- monolayer AlInSeTe2 in the α-In2Se3 structure (bottom to top: Te-Al-Se-In-Te), polar form = fourfold metal below, uniform switching path, fixed lattice constants: DFT-PBEsol (remark: not checked against measurements; the gap closes away from the polar form, so it's sensitive to the k-mesh) switching barrier from the polar form 222.06 meV per 5-atom cell, ΔE_sw back from the reversed form 106.94 meV per 5-atom cell
- 1L Al2SeTe2 (α-In2Se3 prototype, bottom→top Se-Al-Te-Al-Te), polar form = fourfold metal below, uniform switching path, fixed lattice constants: DFT-PBEsol (remark: not checked against measurements; rough, as the gap is nearly or fully closed; the gap closes away from the polar form, so it's sensitive to the k-mesh) switching barrier from the polar form 116.37 meV per 5-atom cell, ΔE_sw back from the reversed form 41.04 meV per 5-atom cell